First-principles data

sublimation 1/3 Al3(CH2SiMe3)6H3(s) → AlC8H23Si2(g) (CH2SiMe3 has SMILES C[Si](C)(C)[CH2-]), molecular crystal, space group P21/c, 4 formula units per primitive cell, an ordered model of a disordered crystal
functional: r²SCAN-D4//rev-vdW-DF2
remark: the same calculation in rev-vdW-DF2 missed its lab check on differences between like compounds
static sublimation energy (no vibrations): 147.0 kJ/mol
sublimation enthalpy at 298 K (estimated as the static energy minus 2RT): 142.1 kJ/mol

solid C6H18AsCl2NSi2 (SMILES C[Si](C)(C)N([As](Cl)Cl)[Si](C)(C)C), molecular crystal, space group P-1, 2 formula units per primitive cell
functional: r²SCAN-D4//rev-vdW-DF2
remark: the same calculation in rev-vdW-DF2 missed its lab check on differences between like compounds
static sublimation energy (no vibrations): 84.8 kJ/mol
sublimation enthalpy at 298 K: 81.2 kJ/mol
D4 dispersion part of the static sublimation energy: 55.9 kJ/mol

the sublimation 2 Ho(O2CtBu)3(s) → Ho2C30H54O12(g), chain structure, space group P63/m, an ordered model of a disordered crystal
functional: rev-vdW-DF2
remark: this method missed its lab check on differences between like compounds; the volume may be wrong, to judge by measurements; this functional's sublimation energies depend on the pseudopotentials
static sublimation energy (no vibrations): 302.0 kJ/mol
sublimation enthalpy at 298 K: 297.4 kJ/mol

sublimation 1/2 Ti2(C7H17N2O)4O2(s) → TiC14H34N4O3(g) (C7H17N2O has SMILES CN(C)CC([O-])CN(C)C), molecular crystal, space group C2/c, 2 formula units per primitive cell, an ordered model of a disordered crystal
functional: r²SCAN-D4//rev-vdW-DF2
remark: the same calculation in rev-vdW-DF2 missed its lab check on differences between like compounds
static sublimation energy (no vibrations): 204.8 kJ/mol
sublimation enthalpy at 298 K (estimated as the static energy minus 2RT): 199.8 kJ/mol